Q: What does r2SCAN0 give for BaSr2In3Sn3H3 [R3] (remark: doubtful: it includes the strain energy of another functional's geometry)?
A: The energy of mixing ΔE_mix (reference states: BaInSnH and SrInSnH, both in space group P3m1) is 0.473 meV/atom.